Crystal & Space group & System & Functional & Result \\
\hline
orthorhombic S8 V1 W3 & Pmm2 & +3.6% shear, axes [001] and [100] & GFN1-xTB (tight binding) & theoretical E$_{gap}$ 0.0 eV \\
cubic Ca1 H2 & Fm$\bar{3}$m & - & PET-MAD-S 1.6 (machine-learned potential) & modulus of rigidity (Hill average) 30.54 GPa; Young's modulus (Voigt–Reuss–Hill average) 73.93 GPa; C$_{11}$ 85.08 GPa; C$_{12}$ 21.29 GPa; C$_{44}$ 29.66 GPa \\
GeSiO4 & P321 & -2.4% biaxial strain in the (0001) plane & PBE & atomic volume 17 A^3/atom \\
hexagonal MnNiGe & P63/mmc & +1.5% uniaxial strain along [1-100] & PBE & average Poisson strain -0.422 % \\